Q: What does PBEsol on HSE06 geometries give for interstitial C (charge 0; spin moment 2 μB; 6.4 Å into the 4H-SiC from the interface; nearest its centre are C at 0.0 Å, C at 1.4 Å and Si at 1.8 Å) in a stack of SiO₂ on (11-20) 4H-SiC (remark: atoms' shifts narrowly missed their lab check; one small model of the interface)?
A: The initial-state C 1s binding-energy shift caused by the defect (one atom 1.4 Å from the defect's centre) is -0.30 eV, the initial-state Si 2p binding-energy shift caused by the defect (one atom 1.8 Å from the defect's centre, the lower in value of 2 sorts there) is -0.30 eV, the initial-state Si 2p binding-energy shift caused by the defect (one atom 1.8 Å from the defect's centre, the higher in value of 2 sorts there) is -0.24 eV, the initial-state Si 2p binding-energy shift caused by the defect (mean over 2 atoms 2.6 Å from the defect's centre) is -0.27 eV, the initial-state C 1s binding-energy shift caused by the defect (mean over 4 atoms 2.8 Å from the defect's centre) is -0.08 eV and the initial-state Si 2p binding-energy shift caused by the defect (one atom 3.0 Å from the defect's centre) is 0.04 eV.